First-principles data

With r2SCAN, we obtain for Sc2MoC2 in C2/c a V/N of 14.1 Å3/atom. Calculations on Li4HoEr3S8 in R-3m with r2SCAN yield an electron effective mass for density of states calculations of 1.1 mₑ, an effective conduction band density of states (300 K) of 3e+19 per cm³, a spacing of the two lowest CBs of 0.00 eV, a valence-band hole effective mass of 0.95 mₑ, a valence-band density-of-states effective mass of 2.8 mₑ and a valence-band effective DOS at 300 K of 1.2e+20 per cm³. With r2SCAN, we obtain for CaY2Pd3 in P4/mmm an Im ε_inter at ħω = 3 eV of 5.3 and an Im ε_inter at ħω = 5 eV of 8.6. With r2SCAN, we obtain for La2Ir4SnSi3 in P-4m2 a wavelength of the reflectance dip of 420 nm and a reflectance at the dip of 39 %. With r2SCAN, we obtain for Sr3Al2SnSi in Imm2 an electric field gradient (EFG) Vzz at tin nuclei of -3.40 ×10²¹ V/m², an EFG asymmetry parameter η at the Sn site of 0.41, an electric field gradient (EFG) Vzz at silicon nuclei of 0.92 ×10²¹ V/m² and an EFG asymmetry parameter η at the Si site of 0.56. With HSE06, we obtain for MnTi3O8 in P63mc a magnitude of the largest Mn magnetic moment within atomic spheres of 2.67 μB. Calculations on Y4Pd6Pt7 in Im-3m with r2SCAN yield an electronic density of states N(EF) with SO coupling of 0.35 per eV per atom. With r2SCAN, we obtain for UPb3 in Pm-3m a U 6d PDOS per atom integrated over occupied states of 2.5, a uranium 6d band centre (filled states only, Fermi level at zero) of -3.04 eV, a U 5f PDOS per atom integrated over occupied states of 3.1, a uranium 5f band centre (filled states only, Fermi level at zero) of -1.02 eV, a Pb 6s PDOS per atom integrated over occupied states of 1.6 and a lead 6s band centre (filled states only, Fermi level at zero) of -8.60 eV. With r2SCAN shifted to the HSE06 gap, we obtain for BaNd2PtO5 in P4/mbm an ordinary refractive index at 589 nm of 2.27 and a real part of the refractive index for E ∥ c at 589 nm of 2.31. Calculations on Y2HfS5 in Pnma with r2SCAN yield an incompressibility of 92 GPa. Calculations on Ni10Sn5P3 in P-1 with r2SCAN yield a Ni 3d PDOS per atom integrated over occupied states of 8.9, a nickel 3d band centre (filled states only, Fermi level at zero) of -2.38 eV, a Sn 5s PDOS per atom integrated over occupied states of 1.5, a tin 5s band centre (filled states only, Fermi level at zero) of -7.93 eV, a Sn 5p PDOS per atom integrated over occupied states of 2.8 and a tin 5p band centre (filled states only, Fermi level at zero) of -3.89 eV. Calculations on Ca4Bi2Sb in I-42d with r2SCAN+rVV10 yield an electric field gradient (EFG) Vzz at calcium nuclei of -0.61 ×10²¹ V/m², an EFG asymmetry parameter η at the Ca site of 0.51, a modulus of the calcium nuclear quadrupole coupling e²Qq/h of 0.598 MHz, a highest Ca NQR frequency of 0.125 MHz, an electric field gradient (EFG) Vzz at bismuth nuclei of -16.8 ×10²¹ V/m² and an EFG asymmetry parameter η at the Bi site of 0.38. Calculations on Li3PrSb2 in P-3m1 with r2SCAN yield a reflectance at 450 nm of 40 %, a reflectance at 550 nm of 38 %, a reflectance at 633 nm of 41 % and a reflectance at 650 nm of 42 %. With r2SCAN, we obtain for ScPtGa5 in P4/mmm a V/N of 17.3 Å3/atom. With r2SCAN, we obtain for HfZrO4 (HZO) in I41md an energy offset between the first and second valence bands of 0.00 eV. Calculations on UGeI6 in C2/m with r2SCAN+rVV10 yield a V/N of 40.9 Å3/atom.